First-principles data

HSE gives interstitial hydrogen near the GeO₂/Ge(110) heterointerface (site in a-GeO₂ at 4.8 Å from interface no. 2, coordinated by 1 O in the +1 state and by 1 O in the -1 state) (remark: one site in one model; shallow levels aren't counted; its depth differs with its charge) a stable charge q for E_V ≤ E_F ≤ E_C of Ge of 1 e.